Computed values

Al<sub>2</sub>GaIn<sub>2</sub>N<sub>5</sub> in R3m, neutral Al-on-In antisite (site 1 of 2), 30-atom host supercell
functional: HSE06@PBE
calculated largest energy gap near the Fermi level: 1.915 eV
calculated highest occupied to lowest unoccupied eigenvalue gap: 1.915 eV